First-principles data

[r2SCAN] ordered Cd0.5Mg0.5S [P4/mmm, #123]: lowest zone-center optical phonon frequency (negative if imaginary) = 86.27 cm⁻¹
[r2SCAN] MgCdTeS [Pm, #6]: lowest zone-center optical phonon frequency (negative if imaginary) = 26.10 cm⁻¹
[PBEsol] MgBe5S2Te4 [P3m1], +3% uniaxial strain along [0001]: lowest zone-center optical phonon frequency (negative if imaginary) = 31.11 cm⁻¹
[PBEsol] VRuPtPd [Pmmm, #47], lattice parameters set to TaRuPtPd values: lowest zone-center optical phonon frequency (negative if imaginary) = -107.8 cm⁻¹
[PBEsol] Ba2MgIn3 [Cm, #8], at 2 GPa: lowest zone-center optical phonon frequency (negative if imaginary) = 61.96 cm⁻¹
[LDA] Cr4Ga [I4/m, #87]: lowest zone-center optical phonon frequency (negative if imaginary) = 213.8 cm⁻¹
[PET-OMat-S (machine-learned potential)] CoNi2Al [R-3m, #166]: lowest zone-center optical phonon frequency (negative if imaginary) = 103.9 cm⁻¹
[r2SCAN] Ti2Rh [I4/mmm], -1% biaxial strain in the (100) plane: lowest zone-center optical phonon frequency (negative if imaginary) = 178.2 cm⁻¹